At the r2SCAN+rVV10 level, Cu2SiTe3 (Cc, no. 9) shows an enthalpy of formation of -0.09 eV atom⁻¹. At the r2SCAN level, the (10-12) surface of Zr10In3Bi3 (P-62m) shows a specific surface energy of 1.41 J m-2. According to r2SCAN, CsZnAuSe2 (Cmme, no. 67) (temperature: 900, carriers: electrons, doping: 19) has an AMSET-calculated n-type mobility at 900 K along the axis with the second-highest mobility of 7 cm2/V·s, a POP share of the total electron scattering rate at 900 K (pure crystal) of 96 %, a polar optical phonon scattering rate of electrons in the pure crystal at 900 K of 495.2 per ps, an electron drift mobility μ computed using AMSET at a carrier density of 10¹⁹ cm⁻³ and 900 K of 6 cm2/V·s, a σ (AMSET, ne = 10¹⁹ cm⁻³, T = 900 K) of 10 S/cm and a peak n-type thermoelectric power factor S²σ at 900 K along the most favorable axis, from AMSET of 12.9 μW/(cm K²). According to strained cells' levels (r2SCAN, without spin-orbit coupling), BiInTe (Pnma) has an electron DP constant of 3.6 eV. At the r2SCAN+rVV10 level, potassium hexachloroniobate(V) (KNbCl6) (C2/c, no. 15) shows a magnetic moment per atom of 0.00 μ_B/atom. According to Boltzmann equation in the hybrid HSE06, YCu2O4 (C2/c, no. 15) (remark: without scattering by spins) has a ratio of maximum to minimum directional lattice thermal conductivity at room temperature from the Boltzmann transport equation with HSE06 of 1.17, a LTC in the most thermally resistive direction at room temperature from the phonon Boltzmann equation at the HSE06 level of 15.12 W/(m·K) and a mean phonon thermal conductivity at room temperature from Boltzmann transport with the HSE06 hybrid functional of 16.83 W/(m·K). According to r2SCAN, Ni3Mo2O8(TeO3) (C2/m, no. 12) has a shear modulus of 54 GPa and a modulus of elasticity in tension of 139 GPa. At the r2SCAN, Reuss's bound at 300 K level, CoNiSi (Pnma, no. 62) shows a r2SCAN Reuss-averaged bulk modulus at room temperature of 197.1 GPa.